With MACE-MPA-0+D3(BJ) (machine-learned potential), we obtain for Ca2AsPS6 (R3) (-0.5% biaxial strain in the (0001) plane) a lowest q = 0 optical phonon frequency ν_opt (minus sign if imaginary) of 58.09 cm⁻¹. With HISS, we obtain for CoCuRu2 (R-3m, #166) (remark: doubtful) a V/N of 13.3 Å3/atom.